An In atom (bonded to 5 O; 2.29 Å from the defect) at an O vacancy holding one H (charge +1; as H on metal; the missing O was bonded to 4 In; nearest metals In at 2.1 Å, In at 2.3 Å, In at 2.3 Å, In at 2.5 Å and In at 3.1 Å) in amorphous In-Ga-Zn oxide (In:Ga:Zn = 3:1:1) was studied in r2SCAN meta-GGA (remark: not checked against measurements; a learned potential made the glass; without the cell's charged background, about 0.2 eV higher per unit of positive charge; with the core hole its sign may differ), where its initial-state contribution to the In 1s binding energy shift from the average over In atoms in the defect-free film equals -0.25 eV and its initial-state In 1s core-level binding energy shift relative to the same atom in the defect-free structure equals 0.19 eV.
An In atom (bonded to 5 O and 1 H; to 6 O without the defect; 1.81 Å from the defect) at an O vacancy holding one H (charge -1; as H on metal; the missing O was bonded to 2 In and 2 Zn; nearest metals Zn at 2.0 Å, In at 2.0 Å, Zn at 2.2 Å, In at 2.4 Å and Zn at 3.1 Å) in non-crystalline In–Ga–Zn oxide with [In]:[Ga]:[Zn] = 5:1:6 was studied in r2SCAN meta-GGA (remark: not checked against measurements; a learned potential made the glass; it may ionize in a larger cell; metals trap two of the electrons, and in HSE06 such forms are almost never as stable as charge +1; without the cell's charged background, about 0.2 eV higher per unit of positive charge; with the core hole its sign may differ), where its initial-state contribution to the In 1s binding energy shift from the average over In atoms in the defect-free film equals 0.42 eV and its initial-state In 1s core-level binding energy shift relative to the same atom in the defect-free structure equals 0.52 eV.
Within r2SCAN meta-GGA, an In atom (neighbours O at 2.12, 2.13, 2.14, 2.15, 2.18 and 2.29 Å; nearest metal Zn at 3.09 Å) in a-In-Zn-O (cation ratio In:Zn = 5:1) (pristine structure from quench run 4) (remark: not checked against measurements; a learned potential made the glass) is found to have an initial-state contribution to the In 1s binding energy shift from the average over In atoms in the defect-free film of -0.50 eV.
An In atom (bonded to 6 O; 3.96 Å from the defect) at an O vacancy holding one H (charge -1; as H on metal; the missing O was bonded to 2 In and 2 Zn; nearest metals Zn at 2.1 Å, Zn at 2.2 Å, In at 2.5 Å, In at 2.5 Å and In at 3.2 Å) in a-In-Zn-O (cation ratio In:Zn = 2:1) was studied in r2SCAN meta-GGA (remark: not checked against measurements; a learned potential made the glass; the structure isn't a minimum in HSE06; it may ionize in a larger cell; metals trap two of the electrons, and in HSE06 such forms are almost never as stable as charge +1; includes a lasting rearrangement of the glass; without the cell's charged background, about 0.2 eV higher per unit of positive charge; with the core hole its sign may differ), where its initial-state contribution to the In 1s binding energy shift from the average over In atoms in the defect-free film equals -0.19 eV and its initial-state In 1s core-level binding energy shift relative to the same atom in the defect-free structure equals -0.13 eV.
An In atom (bonded to 6 O; 3.42 Å from the defect) at an O vacancy holding two H (charge 0; as two H on metals; the missing O was bonded to 2 In and 2 Ga; nearest metals Ga at 1.6 Å, Ga at 1.9 Å, In at 2.9 Å, In at 3.4 Å and In at 3.5 Å) in non-crystalline In–Ga–Zn oxide with [In]:[Ga]:[Zn] = 3:2:1 was studied in r2SCAN meta-GGA (remark: not checked against measurements; a learned potential made the glass; includes a lasting rearrangement of the glass; with the core hole its sign may differ), where its initial-state contribution to the In 1s binding energy shift from the average over In atoms in the defect-free film equals -0.37 eV and its initial-state In 1s core-level binding energy shift relative to the same atom in the defect-free structure equals 0.45 eV.
An In atom (bonded to 5 O and 1 H; to 6 O without the defect; 2.14 Å from the defect) at an O vacancy holding two H (charge 0; as two H on metals; the missing O was bonded to 2 In and 2 Ga; nearest metals Ga at 2.2 Å, In at 2.3 Å, In at 2.4 Å, Ga at 2.5 Å and In at 3.4 Å) in amorphous In-Ga-Zn oxide (In:Ga:Zn = 2:3:1) was studied in r2SCAN meta-GGA (remark: not checked against measurements; a learned potential made the glass; with the core hole its sign may differ), where its initial-state contribution to the In 1s binding energy shift from the average over In atoms in the defect-free film equals -0.17 eV and its initial-state In 1s core-level binding energy shift relative to the same atom in the defect-free structure equals 0.07 eV.
An In atom (with a share of the trapped electrons; neighbours O at 2.16, 2.22, 2.23 and 2.34 Å; nearest metal Zn at 2.61 Å; 1.88 Å from the defect) at an O vacancy with one H 3.6 Å away (charge -1; as H on metal; the missing O was bonded to 2 In and 1 Ga; the metals nearest to the vacant site are Zn at 1.5 Å, In at 1.9 Å, Zn at 2.1 Å, Zn at 2.6 Å and Ga at 3.0 Å) in a-InGaZnO₄ (cooling rate 270 K/ps) was studied in r2SCAN meta-GGA (remark: not checked against measurements; a learned potential made the glass; metals trap two of the electrons, and in HSE06 such forms are almost never as stable as charge +1; includes a lasting rearrangement of the glass; without the cell's charged background, about 0.2 eV higher per unit of positive charge; with the core hole its sign may differ), where its initial-state contribution to the In 1s binding energy shift from the average over In atoms in the defect-free film equals 0.40 eV and its initial-state In 1s core-level binding energy shift relative to the same atom in the defect-free structure equals 0.34 eV.
An In atom (bonded to 5 O; to 6 O without the defect; 3.86 Å from the defect) at an O vacancy (charge +2; the missing O was bonded to 2 In and 2 Zn; nearest metals In at 2.1 Å, Zn at 2.4 Å, In at 2.6 Å, Zn at 2.8 Å and Zn at 2.8 Å) in amorphous In-Ga-Zn oxide (In:Ga:Zn = 5:1:3) was studied in r2SCAN meta-GGA (remark: not checked against measurements; a learned potential made the glass; includes a lasting rearrangement of the glass; without the cell's charged background, about 0.2 eV higher per unit of positive charge; with the core hole its sign may differ), where its initial-state contribution to the In 1s binding energy shift from the average over In atoms in the defect-free film equals 0.05 eV and its initial-state In 1s core-level binding energy shift relative to the same atom in the defect-free structure equals 0.06 eV.
An In atom (bonded to 6 O; 3.80 Å from the defect) at an O vacancy (charge 0; the missing O was bonded to 2 In, 1 Ga and 1 Zn; nearest metals Zn at 1.7 Å, Ga at 1.7 Å, In at 2.4 Å, In at 2.4 Å and Ga at 3.3 Å) in amorphous In-Ga-Zn oxide (In:Ga:Zn = 4:1:1) was studied in r2SCAN meta-GGA (remark: not checked against measurements; a learned potential made the glass; with the core hole its sign may differ), where its initial-state contribution to the In 1s binding energy shift from the average over In atoms in the defect-free film equals 0.55 eV and its initial-state In 1s core-level binding energy shift relative to the same atom in the defect-free structure equals 0.03 eV.
Within r2SCAN meta-GGA, an In atom (bonded to 6 O; 3.59 Å from the defect) at an O vacancy holding one H (charge +1; as H on metal; the missing O was bonded to 2 In and 1 Ga; nearest metals Ga at 1.9 Å, In at 2.7 Å, Ga at 3.0 Å, Ga at 3.2 Å and In at 3.2 Å) in a-In-Ga-O (cation ratio In:Ga = 1:2) (remark: not checked against measurements; a learned potential made the glass; without the cell's charged background, about 0.2 eV higher per unit of positive charge; with the core hole its sign may differ) is found to have an initial-state contribution to the In 1s binding energy shift from the average over In atoms in the defect-free film of -0.55 eV and an initial-state In 1s core-level binding energy shift relative to the same atom in the defect-free structure of -0.06 eV.
Within r2SCAN meta-GGA, an In atom (bonded to 5 O; to 6 O without the defect; 2.25 Å from the defect) at an O vacancy (charge +2; the missing O was bonded to 3 In; nearest metals In at 2.3 Å, In at 2.3 Å, In at 2.6 Å, In at 3.0 Å and In at 3.5 Å) in In₂O₃ (amorphous) (remark: not checked against measurements; a learned potential made the glass; includes a lasting rearrangement of the glass; without the cell's charged background, about 0.2 eV higher per unit of positive charge; with the core hole its sign may differ) is found to have an initial-state contribution to the In 1s binding energy shift from the average over In atoms in the defect-free film of 0.64 eV and an initial-state In 1s core-level binding energy shift relative to the same atom in the defect-free structure of 0.41 eV.
Within r2SCAN meta-GGA, an In atom (neighbours O at 2.12, 2.12, 2.15, 2.15, 2.20 and 2.30 Å; nearest metal Zn at 3.02 Å; 2.78 Å from the defect) at interstitial H (charge +1; as a hydroxyl; nearest metals In at 2.5 Å, Zn at 2.6 Å, In at 2.6 Å, Zn at 2.7 Å and Zn at 2.8 Å) in non-crystalline In–Ga–Zn oxide with [In]:[Ga]:[Zn] = 2:1:3 (remark: not checked against measurements; a learned potential made the glass; without the cell's charged background, about 0.2 eV higher per unit of positive charge; with the core hole its sign may differ) is found to have an initial-state contribution to the In 1s binding energy shift from the average over In atoms in the defect-free film of -0.05 eV and an initial-state In 1s core-level binding energy shift relative to the same atom in the defect-free structure of 0.29 eV.
An In atom (bonded to 7 O; to 6 O without the defect; 3.84 Å from the defect) at an O vacancy (charge +2; the missing O was bonded to 3 In and 1 Ga; nearest metals In at 2.0 Å, In at 2.1 Å, Ga at 2.3 Å, In at 2.5 Å and Ga at 3.3 Å) in a-In-Ga-O (cation ratio In:Ga = 1:1) was studied in r2SCAN meta-GGA (remark: not checked against measurements; a learned potential made the glass; without the cell's charged background, about 0.2 eV higher per unit of positive charge; with the core hole its sign may differ), where its initial-state contribution to the In 1s binding energy shift from the average over In atoms in the defect-free film equals -0.09 eV and its initial-state In 1s core-level binding energy shift relative to the same atom in the defect-free structure equals 0.09 eV.
Within r2SCAN meta-GGA, an In atom (with a share of the trapped electrons; neighbours O at 2.18, 2.18, 2.18 and 2.21 Å; nearest metal In at 2.82 Å; 1.88 Å from the defect) at an O vacancy with one H 2.6 Å away (charge -1; as H on metal; the missing O was bonded to 2 In and 1 Ga; the metals nearest to the vacant site are In at 1.4 Å, In at 1.9 Å, Ga at 2.2 Å, In at 3.4 Å and In at 3.4 Å) in amorphous In-Ga oxide (In:Ga = 2:1) (remark: not checked against measurements; a learned potential made the glass; metals trap two of the electrons, and in HSE06 such forms are almost never as stable as charge +1; without the cell's charged background, about 0.2 eV higher per unit of positive charge; with the core hole its sign may differ) is found to have an initial-state contribution to the In 1s binding energy shift from the average over In atoms in the defect-free film of 0.27 eV and an initial-state In 1s core-level binding energy shift relative to the same atom in the defect-free structure of 0.59 eV.